DFT results

[RPBE//rev-vdW-DF2] elementary step CH₂NCCH* → CHCN* + CH₂* over Al/Cu-terminated CuAl₂(101) (θ phase) (remark: not checked against measurements): reaction energy (each species adsorbed separately) = -0.60 eV
[r²SCAN+rVV10] α-cristobalite SiO₂(101) at a hydroxyl coverage of 4.9 nm⁻² (one OH per silanol Si), reaction Ge-O-H* + ZnEt2 → Ge-O-ZnEt* + C2H6 (next cycle's ligand exchange; following O-H* + GeCl4 → O-GeCl3* + HCl and then O-GeCl3* + H2O → O-GeCl2(OH)* + HCl and then O-GeCl2(OH)* + H2O → O-GeCl(OH)2* + HCl and then O-GeCl(OH)2* + H2O → O-Ge(OH)3* + HCl; the grafted Ge is bonded to one O of the surface), slab area 1.63 nm² per cell (remark: not checked against measurements; other bonds change too): reaction energy (from the separated reactants to the separated products) = -1.55 eV, reaction energy (from the separated reactants to the adsorbed products, before desorption) = -1.87 eV, desorption energy of the gaseous product = 0.33 eV
[r²SCAN+rVV10//rev-vdW-DF2] Al(CH₃CH(CH₂)CH₃)2(C5H5)_ads → Al(CH₃CH(CH₂)CH₃)(C5H5)_ads + CH₃CH(CH₂)CH₃_ads on the Al-terminated Ni₂Al₃ (101̄1) surface (remark: this method puts whole depositions too far uphill; an adsorbate's ring lies on the surface, and has nearly left its metal): reaction energy (each species adsorbed separately) = -0.35 eV
[r²SCAN+rVV10//rev-vdW-DF2] SiCl₃F* → SiCl₂F* + Cl* on Si/Ti-terminated Ti₅Si₃(0001) (remark: not checked against measurements; run without spin, with rev-vdW-DF2's change with spin added; the program warned about an electronic state): reaction energy (each species adsorbed separately) = -2.12 eV
[RPBE//rev-vdW-DF2] SiHF* → SiF* + H* step on ZrSi₂(021) with Si termination and axes c < a < b (remark: not checked against measurements): reaction energy (each species adsorbed separately) = -0.57 eV
[r²SCAN+rVV10//rev-vdW-DF2] HfHF* → HfH* + F* on Hf/N-terminated HfN(100) (remark: this method puts whole depositions too far uphill): reaction energy (each species adsorbed separately) = 0.76 eV
[RPBE//rev-vdW-DF2] reaction Ir(CO)* → Ir* + CO* on Si-terminated IrSi(011) (axes b < a < c) precovered with 15.3 Si per nm², cell cross-section 1.57 nm^2 (remark: this method puts whole depositions too far uphill; the surface itself rearranges; the layer rearranges into a lower form than its reference; an adsorbed state may be short-lived; the layer is metastable): reaction energy (each species adsorbed separately) = 0.82 eV
[r²SCAN+rVV10//rev-vdW-DF2] CH₃* dissociation to CH₂* and H* on the Rh(211) surface at a precoverage of 7.5 CH₃ nm⁻², cell cross-section 1.07 nm^2 (remark: not checked against measurements; an adsorbed state may be short-lived; the slab's lower magnetic state isn't used): reaction energy (each species adsorbed separately) = -0.29 eV
[rev-vdW-DF2//r²SCAN+rVV10] Ge(100)-(2×1), with one H on each dimer atom, etch step (*Ge)2(*GeH)Ge• + FNO(g) → (*Ge)2(*GeH)GeF + NO(g) (the dangling bond taking F from FNO), 1.28 nm² cell (remark: not checked against measurements): reaction energy (from the separated reactants to the separated products) = -1.62 eV, reaction energy (from the separated reactants to the adsorbed products, before desorption) = -1.89 eV, desorption energy of the gaseous product = 0.27 eV
[rev-vdW-DF2] the reaction Al(C2H5)2(EtCp)* → Al(C2H5)2* + (EtCp)* on Al-terminated NiAl(100) (remark: this method puts whole depositions too far uphill; an adsorbate's ring lies on the surface, and has nearly left its metal): reaction energy (each species adsorbed separately) = -0.73 eV
[r²SCAN+rVV10//rev-vdW-DF2] the reaction Cu(CH3C(O)CHC(CH2)O)(acac)* → Cu(acac)* + CH3C(O)CHC(CH2)O* on Al/Cu-terminated η2-CuAl(001) (axes b < c < a), acac: acetylacetonate (remark: this method puts whole depositions too far uphill): reaction energy (each species adsorbed separately) = -0.62 eV
[HSE06-D3(BJ)//r²SCAN+rVV10] clean GaP(110), etch step (*P)2(*PF)GaF → the surface without it + GaF(g) (GaF leaving; once the site has reacted with 1 F2), 1.25 nm^2 surface supercell (remark: not checked against measurements): reaction energy (to the separated products) = 3.22 eV, desorption energy of the gaseous product = 1.21 eV